{"compound": "amorphous In-Zn oxide (In:Zn = 1:1)", "system": "In atom (neighbours O at 2.10, 2.16, 2.17, 2.20 and 2.21 Å; nearest metal Zn at 3.05 Å; 2.19 Å from the defect) at an O vacancy (charge +1; the missing O was bonded to 3 In; nearest metals In at 2.2 Å, In at 2.2 Å, In at 2.4 Å, Zn at 3.2 Å and Zn at 3.4 Å)", "method": "r²SCAN", "remark": "a learned potential made the glass; it may ionize in a larger cell; this form is never the stable one in HSE06", "l = 0 component of the spin population in the atom's PAW augmentation sphere [electrons]": 0.032, "atomic p spin population (PAW sphere) [electrons]": 0.024, "net spin of d character in the atom's projector augmented-wave sphere [electrons]": 0.006}
{"compound": "amorphous ternary oxide containing indium and zinc in a mole ratio of 2 to 1", "system": "O atom (bonded to 3 In; 3.87 Å from the defect) at an O vacancy (charge +2; the missing O was bonded to 1 In and 3 Zn; nearest metals Zn at 2.0 Å, Zn at 2.0 Å, Zn at 2.3 Å, In at 2.7 Å and In at 3.3 Å)", "method": "r²SCAN", "remark": "such values missed their lab check; a learned potential made the glass", "oxygen-17 quadrupolar coupling C_Q [MHz]": 3.69, "EFG tensor asymmetry": 0.67}
{"compound": "CH3N(C)CH2CNCH3* + O* → CH3N(C)CH2CNCH2* + OH* step on the (111) surface of Ni", "method": "r2SCAN+rVV10//rev-vdW-DF2", "remark": "the same calculation in rev-vdW-DF2 missed its lab check", "activation energy Ea (reference: reactants adsorbed separately) [eV]": 1.10}
{"compound": "anatase TiO2 with 1 Sn for Ti in 8 formula units", "system": "(101) film at +2% biaxial strain, space group Cm", "method": "r2SCAN+rVV10", "remark": "not checked against measurements", "O contribution to the valence band maximum": 0.97, "Ti character of the CBM": 0.98}
{"compound": "amorphous HfO2 film on amorphous In3GaZn2O8", "system": "added N atom (bonded to 1 H at 1.02 Å, 1 Zn at 2.07 Å and 3 In at 2.15 to 2.36 Å; 2.6 Å into the amorphous In3GaZn2O8 from the interface) at N on O's site with added H (charge 0; 2.4 Å into the amorphous In3GaZn2O8 from the interface) in a stack", "method": "HSE", "remark": "one small model of the interface; a lower structure may be missing", "IAO partial charge on N in the ground state [e]": -1.07}
{"compound": "TiSi2", "space_group": "Cmcm", "system": "freestanding (110) thin film (t = 0.46 nm), 8-layer slab, Si-terminated on both sides, outermost Si–Si interlayer spacing 0.40 Å before relaxation", "method": "PBEsol on rescaled r2SCAN geometries", "remark": "this method missed its lab check on elements' work functions", "work function [eV]": 4.91}
{"compound": "gaseous CoMe(CO)3⁺", "system": "doublet, cation of: tricarbonyl(methyl)cobalt", "method": "r2SCAN-D4//ωB97X-D3(BJ)", "electronic energy of the quartet relative to the doublet [eV]": 0.67}
{"compound": "Al", "space_group": "Fm-3m", "system": "substitutional Mn impurity (Mn_Al)", "method": "RPBE", "Mn defect site moment along the supercell's total magnetic moment [Bohr magnetons]": 2.79}
{"compound": "Pca2₁ ZrO2 with 9.38% Ti on the cation sites", "system": "cell and ions relaxed to zero stress, single Zr29Ti3O64 SQS cell", "method": "r2SCAN+rVV10", "mean Born dynamical charge of Ti [e]": 5.35, "mean Born dynamical charge of Zr [e]": 5.41, "mean Born dynamical charge of O [e]": -2.70}
{"compound": "Ruddlesden-Popper Ba3Zr2O7", "system": "(001) film at -2% biaxial strain, space group Ccce, the ideal Ruddlesden-Popper cell's axes a ≤ b", "method": "GGA-PBEsol", "remark": "the same calculation in PBEsol on the r2SCAN+rVV10 structure missed its lab check", "electronic dielectric constant along a": 4.69, "ε^∞_bb": 4.69, "optical permittivity ε∞ along c": 4.73}
{"compound": "bare TiN(100) slab", "system": "reaction [C6H6N]* + Mo(NMe2)4 → NMe2* + [C6H6N]Mo(NMe2)3 (Mo(NMe2)4 = tetrakis(dimethylamido)molybdenum) at a full inhibitor layer of aniline (bound by aniline → C6H6N* + ½ H2; 4.5 per nm²), surface cell area 1.78 nm²", "method": "rev-vdW-DF2//r2SCAN+rVV10", "remark": "not checked against measurements; from a constrained structure, not a true saddle; its electronic state is in doubt", "transition-state energy relative to the adsorbed state [eV]": 4.61}
{"compound": "gas-phase dissociative ionization e⁻ + SiMe2(iBu) → SiMe2⁺ + iBu + 2 e⁻", "method": "r2SCAN-D4//ωB97X-D3(BJ)", "remark": "not checked against measurements", "reaction threshold energy from thermochemistry at 0 K [eV]": 10.14}
{"compound": "clean (0001) facet of Ru", "system": "reaction HfCp2Me2 → C12H15Hf* + H* (by C-H scission; HfCp2Me2 = bis(cyclopentadienyl)dimethylhafnium) at a full inhibitor layer of pyridine (bound by pyridine → pyridine*; 2.5 per nm²), 10 Pa gas pressure, 1.57 nm² cell", "method": "transition-state theory on optB88-vdW//r2SCAN+rVV10", "remark": "not checked against measurements; the inhibitors move aside, over an unknown barrier; with estimated vibrations", "Arrhenius Ea of the reaction from the adsorbed state at 250 °C [eV]": 1.63, "log k (base 10, k in s⁻¹) for the surface reaction from the adsorbed state at 250 °C": -5.1, "log10(k_rev/s⁻¹) at 250 °C": 2.6, "log10 of the reaction probability per impingement at T = 250 °C": -15.4}
{"compound": "the gas-phase ion-pair formation e⁻ + V(O)H → VH⁺ + O⁻ + e⁻", "method": "PBE0-D3(BJ)//ωB97X-D3(BJ)", "remark": "not checked against measurements", "reaction threshold energy from thermochemistry at 0 K [eV]": 11.82}
{"compound": "Mo3Al8", "space_group": "C2/m", "system": "Al excess of 0.2 at.%, monoclinic cell setting with β = 101°", "method": "RPBE + transition-state theory with r2SCAN vibrations", "remark": "the same calculation in r2SCAN missed its lab check on diffusion in compounds; a lower path may exist", "activation energy for net-transport (non-tracer) diffusion of whole formula units along the a axis at 300 °C [eV]": 4.29, "common logarithm of the a-axis net-transport diffusivity (not the tracer value) of whole formula units in cm²/s at 100 °C": -59.5, "common logarithm of the a-axis net-transport diffusivity (not the tracer value) of whole formula units in cm²/s at 300 °C": -39.2, "common logarithm of the a-axis net-transport diffusivity (not the tracer value) of whole formula units in cm²/s at 400 °C": -33.7}
{"compound": "4H-SiC", "system": "B–O defect pair (B_Si–O_C), 4H polytype, charge 0, spin 1/2, on the hexagonal site of C and the quasi-cubic site of Si, about Cs symmetry, nucleus: Si with 4 C at 1.88 to 1.90 Å, 3.06 Å from the atom with the most spin, mean of 2 alike", "method": "PBEsol on HSE06 geometries", "net unpaired spin inside the atomic Voronoi polyhedron [electrons]": 0.022}